Simulation summary

Crystal & System & Functional & Remark & Result \\
\hline
pristine (10-10) facet of β-phase Si3N4 & surface N atom (bonded to 4 Si; 1.9 Å below the adsorbate-free surface's top heavy atom) beside intact adsorbed Hf(NMe2)4, θ = 0.76 nm⁻² & HSE06 ΔSCF on r²SCAN+rVV10 geometries & its lab check passed, but had no case like this; at best metastable, as a reacted form is lower; a bond of the surface opens & core-level N 1s binding energy (from the vacuum level of the adsorbate-free surface, calibrated to one measured line) 404.22 eV; core-level N 1s binding-energy shift (relative to the substrate's own line) 0.63 eV \\
clean GaN(10-10) & surface N atom (bonded to 3 Ga, and to Ga of the adsorbate; level with the adsorbate-free surface's top heavy atom) beside intact adsorbed GaMe3, θ = 1.01 nm⁻² & r²SCAN ΔSCF on r²SCAN+rVV10 geometries & its lab check passed, but had no case like this; at best metastable, as a reacted form is lower & core-level N 1s binding energy (from the vacuum level of the adsorbate-free surface, calibrated to one measured line) 401.62 eV; core-level N 1s binding-energy shift (relative to the substrate's own line) -0.17 eV; initial-state part of the N 1s shift (relative to the substrate's own line) -0.25 eV; final-state (screening) part of the N 1s shift (relative to the substrate's own line) 0.08 eV \\
clean AlN(10-10) & N atom (in C6H16NSi; bonded to 2 C and Si, and to Al of the surface) of reacted SiH3(NiPr2) (split into C6H16NSi (on Al and N) and H (on Al)), θ = 1.08 nm⁻² & HSE06 ΔSCF on r²SCAN+rVV10 geometries & its lab check passed, but had no case like this; other products may be lower & core-level N 1s binding energy (from the vacuum level of the adsorbate-free surface, calibrated to one measured line) 404.66 eV; core-level N 1s binding-energy shift (relative to the substrate's own line) 3.54 eV \\
OH-terminated α-cristobalite SiO2(101) bearing 4.9 single Si–OH groups per square nanometer & N atom (in C4H13N2O3Si; bonded to 2 C and Si; one of 2 alike) of the adsorbed product of the step O-SiH(NMe2)2* + O3 → O-SiH(NMe2)(NMeCH2-OOOH)* (earlier: SiH(NMe2)3 binds at O-H and loses NMe2 as HNMe2), θ = 0.61 nm⁻² & r²SCAN ΔSCF on r²SCAN+rVV10 geometries & its lab check passed, but had no case like this; the product may have lower forms & core-level N 1s binding energy (from the vacuum level of the adsorbate-free surface, calibrated to one measured line) 404.62 eV \\